DFT results

[r2SCAN+U] MgMn2SnO6 (R3): rms vibrational amplitude of magnesium along a single axis at T = 298 K = 0.073 Å, rms vibrational amplitude of manganese along a single axis at T = 298 K = 0.064 Å, rms vibrational amplitude of tin along a single axis at T = 298 K = 0.058 Å, rms vibrational amplitude of oxygen along a single axis at T = 298 K = 0.073 Å
[r2SCAN with spin–orbit coupling] Sr2CeCrO6 (strontium cerium chromium oxide) (P21/c, No. 14): magnetocrystalline anisotropy constant = 0.18 MJ/m³, magneto-crystalline anisotropy energy E_MCA = 0.16 meV per magnetic atom